According to r2SCAN, tetragonal NiPt₂Cu in I4/mmm, tetragonal has a Ni-site μ_spin magnitude (incl. SOC) of 1.08 μB, a Pt-site μ_spin magnitude (incl. SOC) of 0.27 μB and a total spin moment (SOC included) of 1.57 μB per formula unit. At the r2SCAN level, monoclinic SrZnSi in C2/m, monoclinic shows an ωp of 2.05 eV, a root-mean-square Fermi velocity of 5.02 ×10⁵ m/s, a ρλ of 62.2 ×10⁻¹⁶ Ω m², a lowest free-carrier plasma energy of 1.81 eV, an ωp,max of 2.18 eV and a resistivity–mean free path product along the best axis of 55.1 ×10⁻¹⁶ Ω m². According to r2SCAN, Sr2MgIrGa2 in Ibam has a density of states at the Fermi energy including spin-orbit interaction of 0.55 per eV per atom. According to r2SCAN, La3Rh2PtSn3 in P-62m has a lightness in the CIE L*a*b* color space of 77, an a* of 1, a CIELAB yellow-blue coordinate b* of 0.00 and a chroma C* of 1.